DFT results

DFT-r2SCAN gives a neutral vacant nitrogen site in Zr2Re7N14 (Ama2) a change of the net moment by a vacancy of 0.91 μB. r2SCAN+rVV10 predicts that a neutral vacant silver site in AgCrSe2 (R3m) has a change of the net moment by a vacancy of 0.04 μB. DFT-r2SCAN predicts that a neutral vacant nitrogen site in Mn3Ti2N5 (I4/mmm) has a change of the net moment by a vacancy of 0.26 μB. DFT-r2SCAN gives a neutral vacant osmium site in Er8Os5Ag3 (Pm-3m) (remark: 4f moments left out) a change of the net moment by a vacancy of 0.00 μB. r2SCAN+rVV10 predicts that a neutral vacant tellurium site in Sr8SiBi2Te3 (C2) has a change of the net moment by a vacancy of 0.00 μB. r2SCAN+U predicts that a neutral vacant oxygen site in Sr2MnSbO6 (I4/m) has a change of the net moment by a vacancy of 0.00 μB. DFT-r2SCAN gives a neutral vacant manganese site in MnRu3Ga4 (Im-3m) a change of the net moment by a vacancy of 4.54 μB. DFT-r2SCAN predicts that a neutral vacant nickel site in Fe4Ni3Pt2 (I4/mmm) has a change of the net moment by a vacancy of -0.09 μB. DFT-r2SCAN predicts that a neutral vacant oxygen site in Sr2GaTaO6 (I4/m) has a change of the net moment by a vacancy of 0.00 μB. DFT-r2SCAN gives a neutral vacant magnesium site in MgNiPt2 (P4/mmm) a change of the net moment by a vacancy of 0.35 μB. DFT-r2SCAN gives a neutral Lu vacancy in LiCaLu31O46 (P1) a change of the net moment by a vacancy of 1 μB. r2SCAN+rVV10 predicts that a neutral Te vacancy in LiBa4BiTe3 (Pmmn) has a change of the net moment by a vacancy of 0.00 μB. DFT-r2SCAN predicts that a neutral vacant oxygen site in CdSc4Hf(AsO4)6 (C2) has a change of the net moment by a vacancy of 0.00 μB. DFT-r2SCAN gives a neutral O vacancy in Bi6RuO12 (P-1) a change of the net moment by a vacancy of 0.07 μB. r2SCAN+rVV10 predicts that a neutral vacant tellurium site in KSr2YTe4 (Cmmm) has a change of the net moment by a vacancy of 0.00 μB. DFT-r2SCAN predicts that a neutral vacant oxygen site in Gd2Pd2O7 (Fd-3m) has a change of the net moment by a vacancy of 0.00 μB. r2SCAN+rVV10 gives a neutral vacant sulfur site in Ba8MnFe3S16 (Pm) a change of the net moment by a vacancy of -0.15 μB. r2SCAN+rVV10 gives a neutral vacant chlorine site in cubic Cs2TlAgCl6 a change of the net moment by a vacancy of 0.00 μB. DFT-r2SCAN gives a neutral vacant neodymium site in Nd2O3 (Ia-3) (remark: 4f moments left out) a change of the net moment by a vacancy of 1 μB. DFT-r2SCAN gives a neutral Ca vacancy in Ca8Au3Si12 (Amm2) a change of the net moment by a vacancy of 0.00 μB. DFT-r2SCAN gives a neutral O vacancy in MgThGe3O9 (R-3) a change of the net moment by a vacancy of 0.00 μB. DFT-r2SCAN gives a neutral vacant neodymium site in Nd28C2O41 (P-3) (remark: 4f moments left out) a change of the net moment by a vacancy of 1 μB. r2SCAN+rVV10 predicts that a neutral S vacancy in LiAcMo6Se6S2 (P1) has a change of the net moment by a vacancy of 0.00 μB. r2SCAN+rVV10 gives a neutral vacant sulfur site in MgZrS3 (R-3) a change of the net moment by a vacancy of 0.42 μB.